{"formula": "SnZrFeLiO6", "sg": "R3, No. 146", "xc": "PBEsol+SOC", "remark": "not the ground state; doubtful: it includes the strain energy of another functional's geometry", "alloy formation enthalpy from the R3 parent compounds LiFeSn2O6 and LiFeZr2O6 [meV/atom]": 22.52}
{"formula": "NbAlSr2O6", "sg": "I4/m, No. 87", "case": "under uniaxial strain of +2.4% in the [110] direction, other dimensions fixed", "xc": "r2SCAN", "remark": "doubtful", "average ε_∞": 4.235, "long-wavelength refractive index n_∞ averaged over polarisation directions": 2.058}
{"formula": "anticotunnite Li2O", "case": "+2.4% isotropic strain within the (001) plane", "xc": "PBEsol", "E_strain [meV/atom]": 4.671, "average in-plane normal stress (+ tensile, − compressive) [GPa]": 3.913}
{"formula": "CuAl4InO8", "sg": "R3m", "xc": "AM05", "atomic volume [Å^3/atom]": 10.0}